formula & space group & case & experimental value & functional & remark & result \\
\hline
orthorhombic YAsO & Imm2 & - & - & r²SCAN & - & volume 18.4 Å³ per atom \\
tetragonal Mn2FeGeN & I4/mcm & - & - & GGA-PBEsol & - & lattice constant a 5.199 Å; lattice constant c 7.480 Å \\
monoclinic SiO2 (silicon(IV) oxide) & C2/m & - & SiO2 (α-quartz, P3121): formation enthalpy -911 kJ/mol, or -3.15 eV/atom (298 K) & HSE & - & formation energy -2.92 eV per atom \\
monoclinic Ca4PdIn(001) surface & C2/c & 8.4 Å film & - & r²SCAN & - & calculated band gap 0.00 eV \\
Ni5SiSe2 & - & sheet & - & optB86b-vdW & - & work function 4.80 eV \\
RuCoAl2 & Cmmm & - & - & r²SCAN & - & lattice constant a 4.124 Å; lattice constant b 4.125 Å; lattice constant c 5.806 Å; density 7.194 g/cm³; mean distance to the nearest neighbour 2.510 Å; mean distance from Co to its 8 nearest neighbours 2.498 Å \\
orthorhombic ordered PbS0.8Te0.2(001) surface & Immm & 10.6 Å film & - & HSE & - & ionization energy 4.46 eV \\
Ru2B3 & P63/mmc & Ga substituting for Ru, 25% Ga & - & r²SCAN & - & lattice constant a 2.926 Å; lattice constant c 13.09 Å; mean distance from the doped site to its 7 nearest neighbours 2.328 Å; change in volume per atom 3.731 % \\
tetragonal Pb4CdS3Se2(100) surface & I4mm & 8.4 Å film & - & TPSS & - & calculated band gap 1.37 eV \\
hexagonal Y4InSnC2 & P-6m2 & - & - & BEEF-vdW & doubtful: it includes the strain energy of another functional's geometry & formation energy -0.53 eV per atom \\
Zr3Se4Te2 & - & point defect S_Te in a sheet, 25% S & - & GGA-PBEsol & - & density of states within about 0.4 eV of the Fermi level 0.209 states/eV per atom \\
tetragonal Ti4CrN5 & I4/mmm & - & - & HSE & not the ground state & calculated band gap 0.00 eV \\
monoclinic InGa5As3Sb3 & Pm & point defect V_Sb^{0} (next to 4 Ga), 24-atom cell & - & r²SCAN & - & calculated gap between filled and empty levels 0.000 eV \\
monoclinic ordered Ta0.8Nb0.2N & Cm & point defect Hf_Ta (site 3 of 4), 1 in 12 & - & GGA-PBEsol & - & density of states within about 0.4 eV of the Fermi level 0.226 states/eV per atom \\
MgSc3In2 & - & film with its surfaces parallel to the (10-10) planes, about 9 Å thick ({211} on the underlying cubic axes) & - & HSE & - & density of states within about 0.2 eV of the Fermi level 0.679 states/eV per atom \\
tetragonal Ir8Rh(100) surface & I4/mmm & 12.2 Å film & - & HISS & - & density of states within about 0.2 eV of the Fermi level 0.749 states/eV per atom \\
orthorhombic BeZnTe2 & Pmc21 & point defect Kr_i^{0}, 32-atom cell, from the pure elements & - & HSE & - & formation energy 4.01 eV \\
In3GaP4 & Pm & Ge substituting for P (site 3 of 4), 1 in 16 & - & r²SCAN & - & lattice constant a 6.768 Å; lattice constant b 4.061 Å; lattice constant c 7.123 Å; mean distance from the doped site to its 4 nearest neighbours 2.568 Å; change in volume per atom 0.663 % \\
Y3Pd2Al7 & R-3m & - & - & GGA-PBEsol & - & elastic constant C33 198.8 GPa; elastic constant C44 64.96 GPa; Poisson's ratio (Hill average) 0.234 \\
cubic Rb3RhH6 & Fm-3m & point defect Ba_Rb (6-fold site), 1 in 12 & - & GGA-PBEsol & doubtful & net spin moment of the cell 0.333 μB; largest spin moment on one atom 0.034 μB \\
orthorhombic TiNb2V2B6 & Cmmm & point defect Zr_Nb, 1 in 8 & - & GGA-PBEsol & - & density of states within about 0.4 eV of the Fermi level 0.248 states/eV per atom \\
orthorhombic SnSi11 & C222 & point defect Sn_Si^{0} (site 2 of 5), 48-atom cell & - & r²SCAN & - & mean outward shift of the defect site's first shell of neighbours 0.173 Å; largest shift of a host atom 0.178 Å \\
tetragonal TiNb2Ru6Al3 & I4/mmm & point defect V_Ru^{0} (next to 4 Al and 4 Nb), 24-atom cell, from the pure elements & - & GGA-PBEsol & - & formation energy 2.29 eV \\
hexagonal Ti4AuInN2 & P-6m2 & - & - & r²SCAN & - & lattice constant a 3.061 Å; lattice constant c 13.68 Å \\
Pt3Ag2 & I4/mmm & (001) surface, 10.1 Å film & - & LDA & doubtful: it includes the strain energy of another functional's geometry & surface energy 1.37 J/m² \\
Hf4ZnGaN2 & P-6m2 & neutral Hf vacancy (site 2 of 2), 32-atom cell, from the pure elements & - & HSE & doubtful: it includes the strain energy of another functional's geometry & formation energy 3.48 eV \\
rhombohedral LuCuO2(11-20) surface & R-3m & 3.4 Å film & - & HSE & - & electron affinity 2.17 eV \\
trigonal Y3AuAl3Si2 & P31m & - & - & rev-vdW-DF2 & - & density of states within about 0.4 eV of the Fermi level 0.454 states/eV per atom \\
tetragonal ordered Sn0.25Si0.25Ge0.5 & P-4m2 & point defect P_Ge (next to 4 Si), 1 in 16 & - & LDA & doubtful & substitution energy 0.16 eV \\
monoclinic InGa4P4As & Cm & - & - & r²SCAN & - & hole mass (harmonic mean over directions) 0.215 m_e \\
monoclinic Ba2Mg6In & C2/m & - & - & PET-OMat-S (machine-learned potential) & - & bulk modulus 26 GPa \\
monoclinic TiGa2F8(010) surface & C2/m & 6.9 Å film & - & HSE & - & calculated smallest direct gap 4.638 eV \\